Calculated properties

[r2SCAN+rVV10] CaWO₄ (001) grown on Bi₁₂SiO₂₀ (100): work of interfacial separation = 0.76 J/m^2, minimum atom–atom distance between film and substrate = 2.21 Å, interface dipole barrier = 1.15 eV
[r2SCAN+rVV10] Ba (110) on rhombohedral perovskite-type LaAlO₃ (112̄0) (remark: this method failed a lab check: a work of adhesion's change between two substrates): work of separation (WoS) = 1.08 J/m^2, work of adhesion (capped at twice the metal surface energy) = 0.80 J/m^2, contact angle (CA) = 0 °